Crystal	System	Functional	Remark	net Rh growth per cycle at 400 °C [atoms/nm²]
ABC-type thermal Rh ALD on Rh(111) (A: Rh(acac)(CO)2, B: O2, C: H2)	doses: 10 Pa for 2 s then 100 Pa for 10 s then 100 Pa for 10 s, with 5 s purges, acac: acetylacetonate	a mean-field microkinetic model on r²SCAN+rVV10//rev-vdW-DF2 (worse than guessing on published processes)	this model missed its lab check; the model has no sink for the precursor's carbon, so any that stays limits growth; the slab's lower magnetic state isn't used; unlimited, CVD-like growth from an endless supply of gas, with solid C favoured	19